First-principles data

- hydroxylated α-cristobalite SiO<sub>2</sub>(101) (single silanols, 4.9 OH/nm²), band of the bend of OH bonded to Si (mixed with the Si-O stretch of OH bonded to Si; bend of OH bonded to B; the highest in wavenumber of 3 such; 2 modes per cell) at the reacting site before the step B-O-H* + HfCl4 → B-O-HfCl3* + HCl (earlier: BCl3 binds at O-H and loses Cl as HCl, then H2O replaces the grafted group's Cl with OH, releasing HCl (twice)), simulation cell of 1.6 nm²: DFT-PBEsol (remark: not checked against measurements) infrared band strength per cell for out-of-plane polarisation 67 km/mol
- (0001)-oriented β-Si<sub>3</sub>N<sub>4</sub> with 6.0 NH<sub>2</sub> and 6.0 NH surface species per nm², band of the Si-N stretch of NH2 bonded to Hf and Si (the higher in wavenumber of 2 such; 3 modes per cell) at the reacting site after the step N-H* + HfBr4 → N-HfBr3* + HBr, simulation cell of 1.5 nm²: rev-vdW-DF2 (remark: not checked against measurements; the product may have lower forms) infrared band strength per cell for out-of-plane polarisation 100 km/mol
- clean Mo(110), band of the umbrella of CH3 bonded to C (4 modes per cell) at the reacting site after the step SiH3(NiPr2) → SiH3* + NiPr2*, simulation cell of 1.1 nm²: DFT-PBEsol (remark: not checked against measurements; the product may have lower forms) infrared band strength per cell for out-of-plane polarisation 6.5 km/mol
- hydroxyl-terminated α-Al<sub>2</sub>O<sub>3</sub>(0001) (15.3 μ-OH/nm²), band of the C-C stretch of CH bonded to two C (mixed with the Si-C stretch of C bonded to two C and Si; bend of CH bonded to two C; the 3rd highest in wavenumber of 3 such; one mode per cell) at the reacting site after the step O-H* + SiPh(OMe)3 → O-SiPh(OMe)2* + MeOH, simulation cell of 1.4 nm²: DFT-PBEsol (remark: not checked against measurements; the product may have lower forms; rough, from few k-points) absolute IR intensity A per cell (E ∥ surface, both directions summed) 47 km/mol
- clean Ag(111), band of the antisymmetric deformation of CH3 bonded to Si (mixed with the antisymmetric deformation of CH3 bonded to N; 6 modes per cell) at the reacting site after the step SiMe3(NMe2) → SiMe3* + NMe2*, simulation cell of 1.2 nm²: rev-vdW-DF2 (remark: not checked against measurements; the product may have lower forms) infrared band strength per cell for out-of-plane polarisation 2.7 km/mol
- a-InGaZnO<sub>4</sub> with 6.9 surface OH sites per nm², band of the Si-H stretch of SiH2 bonded to N and O (the higher in wavenumber of 2 such; one mode per cell) at the reacting site before the step O-SiH2(NEt2)* + H2O → O-SiH2(OH)* + HNEt2 (earlier: SiH2(NEt2)2 binds at O-H and loses NEt2 as HNEt2), simulation cell of 1.2 nm²: rev-vdW-DF2 (remark: not checked against measurements; one small patch, and a learned potential made the glass) infrared band strength per cell for out-of-plane polarisation 0.9 km/mol
- hydroxylated hexagonal La2O3(0001), with 10.0 OH per nm², band of the Hf-O stretch of O bonded to Hf and three La (mixed with the La-O stretch of O bonded to Hf and three La; one mode per cell) at the reacting site after the step O-H* + HfCl4 → O-HfCl3* + HCl, 1.2 nm² cell: DFT-PBEsol (remark: not checked against measurements; one of several forms of this termination; the product may have lower forms; rough, from few k-points) absolute IR intensity A per cell (E ∥ surface, both directions summed) 72 km/mol
- bare Ru(0001), band of the symmetric N-C stretch of CH3 bonded to N (one mode per cell) at the reacting site before the step NMe2* + H* → HNMe2 (earlier: HNMe2 dissociates at a bond to H), 1.0 nm² cell: rev-vdW-DF2 (remark: not checked against measurements) infrared band strength per cell for out-of-plane polarisation 5.2 km/mol
- Si(100)-(2×1)-H phase with all dimers doubly occupied as H–Si–Si–H, band of the antisymmetric C-H stretch of CH3 bonded to C (the lower in wavenumber of 2 such; 4 modes per cell) at the reacting site after the step Si-H* + Ir(acac)3 → Si-Ir(acac)2* + Hacac, simulation cell of 1.2 nm²: rev-vdW-DF2 (remark: not checked against measurements; the product may have lower forms) infrared band strength per cell for out-of-plane polarisation 8.6 km/mol
- fluorinated monoclinic HfO2(-111), with 18.3 F per nm², band of the Hf-F stretch of F bonded to two Hf (mixed with the antisymmetric Hf-F stretch of F bonded to three Hf; the higher in wavenumber of 2 such; 9 modes per cell), simulation cell of 1.3 nm²: DFT-PBEsol (remark: not checked against measurements; rough, from few k-points) absolute IR intensity A per cell (E ∥ surface, both directions summed) 590 km/mol
- clean GaN(10-10), band of the Ga-Cl stretch of Cl bonded to Ga (one mode per cell) at the reacting site after the step HfCl4 → HfCl3* + Cl*, simulation cell of 1.0 nm²: DFT-PBEsol (remark: not checked against measurements; the product may have lower forms; less sure, as it couples to atoms that were held; rough, from few k-points) absolute IR intensity A per cell (E ∥ surface, both directions summed) 27 km/mol
- clean Ir(111), band of the antisymmetric C-H stretch of CH3 bonded to C (4 modes per cell) at the reacting site after the step ZnEt2 → ZnEt* + Et*, simulation cell of 1.0 nm²: DFT-PBEsol (remark: not checked against measurements; the product may have lower forms) infrared band strength per cell for out-of-plane polarisation 13 km/mol